DFT results

At the transition-state theory on optB88-vdW//r2SCAN+rVV10 level, the reaction N-H* + MoO2Cl2 → N-MoO2Cl* + HCl on AlN(0001), with NH2 on three in four of the top Al atoms and NH3 on the rest (1.00 nm² cell, gas at 10 Pa) (remark: r2SCAN+rVV10 missed its lab check on sticking probabilities; a higher saddle may lie on the way; a lower path may exist; includes a surface proton's move; other bonds change too; the polar slab has an unscreened field; the saddle may be that of another motion) shows a k$_{B}$ T² d ln k/dT for the reaction from the adsorbed state at 250 °C of 0.67 eV and a log10(k/s⁻¹) from the adsorbed state at 250 °C of 6.9. At the rev-vdW-DF2 level, an adlayer of atomic C on Ni(111) (0.85 nm² cell) (remark: the surface itself rearranges) shows a work function of the adsorbate-covered surface at 9.4 per nm² of 5.17 eV and an average Bader charge per adsorbate at a coverage of 9.4 nm⁻² of -0.76 e.